Simulation summary

[DD-r2SCAN] silicon, Ge–Si defect pair (Ge_Si–Si_i), net spin 0 μB at charge +2 and 1 μB at charge +1 (remark: one charge is never the lowest (negative U); other motions may carry the capture; the carrier changes its orbital on the way; such barriers missed their lab check, and real ones can be far lower): activation barrier for capture of an electron at charge +2, Marcus model = 0.04 eV
[LDA] polar orthorhombic (Pca21) HfO2 with Sc on 12.5% of the cation sites and compensating vacancies on 3.12% of the O sites, (001) film at +2% biaxial strain, one quasi-random Hf28Sc4O62 cell, uniform polarization reversal with oxygen crossing the cation planes, through Pbcm (remark: not checked against measurements; includes an atom's hop to another site): transition-state energy for polarization switching, relative to the initial polar state = 156.1 meV per formula unit, energy of the switched state relative to the initial state, with the dopant sites unchanged = 12.6 meV per formula unit, spontaneous polarization P_s (half the switched charge along c) = 67.8 μC cm⁻²
[r2SCAN+rVV10] hydroxylated β-Ga2O3(010), with 5.8 terminal OH and 5.8 bridging OH per nm², reaction O-H* + ZnEt2 → O-ZnEt* + C2H6 (first ligand exchange), 1.37 nm² cell (remark: not checked against measurements): reactant adsorption energy (negative if bound) = -1.03 eV, ΔE_rxn (separated reactants → separated products) = -2.15 eV, overall reaction energy at the most favourable site found (isolated reactants → isolated products) = -2.23 eV, reaction energy ΔE from non-interacting reactants to adsorbed products, desorption not included = -2.52 eV, desorption energy E_des of the gaseous product = 0.37 eV
[LDA] Mg/Mo co-substituted GaN in the layered hexagonal phase, kept flat, with cation-site fractions of 25% and 8.33%, respectively, stress-free, one quasi-random Ga32Mg12Mo4N48 cell (remark: not checked against measurements; an electronic state is unsure): lattice constant a = 3.372 Å, lattice constant c = 4.526 Å
[r2SCAN] In-Ga-Zn oxide (amorphous, 4:1:1 metal atomic ratio), 12 non-hydroxyl O atoms (those within 4 Å of the defect) at interstitial H (charge +1; as a hydroxyl; nearest metals In at 2.7 Å, Zn at 2.7 Å, Zn at 2.8 Å, In at 2.8 Å and In at 2.9 Å) (remark: not checked against measurements; a learned potential made the glass; without the cell's charged background, about 0.2 eV higher per unit of positive charge): mean O 1s ΔBE (initial state, same atoms, defective minus defect-free) = 0.15 eV
[LC-ωPBE-D3(BJ)/SMD//B3LYP-D4] HF2⁻-mediated Si–Ge bond scission in the SiGe model cluster Si(OH)3-GeH3 in water, 3 further explicit waters, etchant at 1 mol/L, associative path (remark: this method missed its lab check): ΔG of the second intermediate vs. separated reactants (bond broken, new group bound to the center, 25 °C) = 35.0 kJ/mol
[PBEsol on r2SCAN geometries] Ti2N (P42/mnm), Ir on N's site (remark: not checked against measurements): Ir impurity formation energy, referenced to bulk Ir and N2 = 7.20 eV
[r2SCAN molecular dynamics] initially bare amorphous HfO2, then modified (added HBr: 10.0 per nm²), recoil ejection of H3O from the surface, kick along the outward normal to the group H3O as a whole, which has no covalent bonds to the surface and whose O lies 1.36 Å below the highest atom, 1.19 nm² cell at 0 K, one trajectory after a recoil of 6.074 eV (remark: a learned potential made the glass): magnetic moment summed over the atomic spheres of the H3O at 6.65 fs = 0.00 μB, magnetic moment summed over the atomic spheres of the H3O at 13.52 fs = 0.00 μB, magnetic moment summed over the atomic spheres of the H3O at 20.25 fs = 0.00 μB, magnetic moment summed over the atomic spheres of the H3O at 26.98 fs = 0.00 μB, magnetic moment summed over the atomic spheres of the H3O at 34.29 fs = 0.00 μB, magnetic moment summed over the atomic spheres of the H3O at 41.39 fs = 0.00 μB
[optB86b-vdW on r2SCAN geometries] tungsten (Im-3m), Ir dissolved (remark: the same calculation in r2SCAN missed its lab check on differences between solutes): equilibrium vacancy-mechanism diffusion activation energy Q, measured from its lowest-energy site = 4.22 eV
[RPBE on r2SCAN geometries] Zr-site Ge in amorphous Zr41Si11N48, mean over sites (remark: not checked against measurements; a learned potential made the glass; other atoms move most in some hops; sites were chosen for an easy hop of the host's atom): vacancy exchange barrier with a neighboring Zr vacancy = 1.03 eV
[HSE06] complex of hydrogen with silicon-site nitrogen close to where Si3N4 meets (001)-oriented Si, 9.0 Å into the Si from interface 2 (remark: one site in one model; shallow levels aren't counted; the passivant doesn't stay bonded at the defect): single stable charge state over the full range of E_F in the Si gap = 0.00 e
[r2SCAN+rVV10] silicon-rich amorphous SiN:H containing 13 at.% hydrogen (modeled as Si52N56H16), reaction Si-H + H2 → Si-H + H2 of one molecule with one Si-H bond, at one 1.49 Å bond picked for a low transition state, with the attacked Si bonded to 1 H, 2 N and 1 Si, and the leaving H to 1 Si, at the transition state (remark: the glass is a bond-switching model; other bonds change too): partial-Hessian imaginary frequency (remaining host atoms fixed) = 1245 1/cm, leaving-group distance d(Si–H_lg) at the attacked Si = 1.69 Å, distance between the attacked Si and the attacking H of the molecule = 1.71 Å, distance between the molecule's attacking and transferred hydrogen atoms = 1.01 Å, r(H···H) between the transferring and leaving atoms = 1.12 Å